We ran DFT (r2SCAN) on interstitial H (H_i) in sphalerite-type CdTe (charge -1, atom: Te with 4 Cd at 2.80 to 3.33 Å, 5.3 Å from the defect) and found that its Bader charge of Te (ground state) is -0.58 e and its change in the Bader charge of Te (from the perfect crystal) is 0.02 e.